DFT results

Crystal & Space group & Case & Functional & Remark & Result \\
\hline
YNiIn & P$\bar{6}$2m, No. 189 & r2SCAN-optimized geometry & r2SCAN + Boltzmann transport with a constant mean free path & this method missed its lab check; so anisotropic that a polycrystal's value can lie far from the mean & ordinary Hall coefficient R$_0$ at 295 K in a weak field parallel to a (negative for electron-like carriers) 1.01 ×10⁻¹⁰ m³/C; ordinary Hall coefficient R$_0$ in the low-field limit (T = 295 K, H ∥ c, negative for electrons) 5.11 ×10⁻¹⁰ m³/C; orientationally averaged weak-field ordinary Hall coefficient at 295 K 2.38 ×10⁻¹⁰ m³/C \\
[NiCl$_2$(H$_2$O)$_4$]⁺ cation in water & - & octahedral, S = 1/2 & ωB97M-V/SMD//B3LYP-D4 with no outer waters & spin-contaminated & HOMO energy -10.432 eV; LUMO eigenvalue (state may have diffuse character) -3.133 eV; continuum-model energy of solvation -324.1 kJ/mol; μ about the COM 10.25 D \\
clean AlN(10-10) & - & band of the bend of NH bonded to three Al (2 modes per cell) at the reacting site after the step N2H4(g) → N2H3* + H* (at two bonded surface atoms (bare Al and bare N)), simulation cell of 1.2 nm² & r2SCAN+rVV10 & the product may have lower forms & harmonic vibrational frequency of the band's lowest mode 876 cm-1; maximum harmonic wavenumber among the band's modes 901 cm-1; harmonic vibrational wavenumber for light polarised along the surface normal 899 cm-1; harmonic wavenumber for an electric field parallel to the surface 887 cm-1 \\
Ir & Fm-3m & P on Ir's site at the 1/2⟨110⟩ edge dislocation, Burgers vector 1/2⟨110⟩, line along ⟨112⟩, glide plane (111), one defect per 9.4 Å of line & r2SCAN on PBEsol geometries & this method missed its lab check in other metals & dislocation binding energy E$_b$ (E$_b$ > 0 means attraction) 3.53 eV \\
the product complex of the gas-phase ligand exchange Ru(C2H5)Cp(CO)2 + AlI3 → RuCpI(CO)2 + Al(C2H5)I2 & - & singlet & PBE0-D3(BJ)//ωB97X-D3(BJ) & not checked against measurements & 298 K enthalpy referenced to the isolated reactants -105.9 kJ/mol \\
methylated amorphous SiO$_2$ with 2.8 Si-CH$_3$/nm² and 1.4 OH/nm² (model of SiOCH) & - & reaction O-H* + HfI4 → O-HfI3* + HI, supercell area 1.45 nm², p$_{gas}$ = 10 Pa & transition-state theory on r2SCAN+rVV10 & this method missed its lab check on sticking probabilities; one patch of a glass that a learned potential made; the slab may have a lower form & base-10 logarithm of the per-site net rate in s⁻¹ at 150 °C, assuming no competing reactions 3.6; base-10 logarithm of the per-site net rate in s⁻¹ at 250 °C, assuming no competing reactions 2.7; base-10 logarithm of the per-site net rate in s⁻¹ at 350 °C, assuming no competing reactions 2.0; base-10 logarithm of the per-site net rate in s⁻¹ at 450 °C, assuming no competing reactions 1.6 \\
InGaZnO$_4$ & P2/m, No. 10 & F in an interstitial position (F$_{\mathrm{i}}$), ordered cation arrangement, net magnetization 1 μB (q = 0), 0 μB (q = -1) & DFT-r2SCAN & such energies were too low in their lab check & classical (Franck-Condon) emission energy for radiative electron capture at charge 0 0.12 eV; Franck-Condon photoionization energy for hole release from charge 0 1.67 eV \\
a 5-layer stack of MoS2 in AbA BaB AcA CaC AcA stacking & - & sites lettered from the bottom, anions in capitals & r2SCAN+rVV10 & not checked against measurements & conduction band minimum at K relative to the top vacuum level -4.444 eV; layer 1 contribution to the CBM (layers counted from the bottom) 0.00 %; layer 2 contribution to the CBM (layers counted from the bottom) 100 %; layer 3 contribution to the CBM (layers counted from the bottom) 0.00 %; layer 4 contribution to the CBM (layers counted from the bottom) 0.00 %; layer 5 contribution to the CBM (layers counted from the bottom) 0.00 % \\